First-principles data

Crystal  System  Functional  Remark  Lower end of the Ir–Ir bond-length range [Å]  Maximum bond distance r_max(Ir–Ir) [Å]  Distance from surface Ir to the bonded Ti atom of the adsorbate [Å]
bare Ir(111)  surface Ir atom (bonded to 9 Ir, and to Ti of the adsorbate; 0.1 Å above the adsorbate-free surface's top heavy atom) beside the adsorbed product of the step Ti(NMe2)4 → Ti(NMe2)3* + NMe2*, coverage 0.98 per nm²  r2SCAN+rVV10  the product may have lower forms  2.68  2.81  2.47